compound, symmetry, case, method, lowest zone-centre optic mode frequency (negative when imaginary) [1/cm]
As1 Au1 Cs2, "Cmcm, orthorhombic", -1.5% biaxial strain in the (001) plane, GGA-PBEsol, 29.45
As1 Na3 Sb2 Sr3, "P-62m, hexagonal", at 6 GPa, vdW-DF2, 96.72
Cu2 Pt3, "R-3m, rhombohedral", -, GGA-PBEsol, 46.45
LaSn, Cmcm, -, HSE, 74.74
hcp aluminium, -, -0.8% uniaxial strain along [0001], HISS, 155.4
Br1 Na2 O6 Sc1, "R-3, rhombohedral", -, r²SCAN, 82.87
CdCuOS, P4/nmm, +1.5% biaxial strain in the (100) plane, HSE03, 12.06
AlB2-type scandium diboride, -, +1.6% biaxial strain in the (0001) plane, HSE, 408.7
Ge3 La1 Pt1, "I4mm, tetragonal", "+3% uniaxial strain along [001], other dimensions held", HSE, 73.32
Cd2 Ge1 Te4, "I-4, tetragonal", on the lattice of Hg2GeTe4, HSE, 44.94
Br1 Ca1 Cl1 H4 O2, "Cm, monoclinic", on the lattice of SrH4O2BrCl, GGA-PBEsol, 46.97
Cd1 F6 Pt1, "R-3, rhombohedral", -, r²SCAN, 118.7
TiNi2, Fd-3m, -1.6% uniaxial strain along [001], EAM (force field), 77.68
Cd1 S2 Zn1, "R3m, rhombohedral", -, HSE, 37.81
Cl2 Cs2 Ge1 I2, "I4/mmm, tetragonal", on the lattice of Cs2SnCl2I2, r²SCAN, -182.7
Al2 Fe3 Ga1, "P4/mmm, tetragonal", -3.6% biaxial strain in the (001) plane, r²SCAN, 119.1